When the reaction CH2CCH* → CHCCH* + H* on Al/Ru-terminated RuAl(110) is calculated with r²SCAN+rVV10//rev-vdW-DF2 (remark: the same calculation in rev-vdW-DF2 missed its lab check; the slab's lower magnetic state isn't used), the intrinsic activation energy of the surface step, from the adsorbed reactant is 0.68 eV.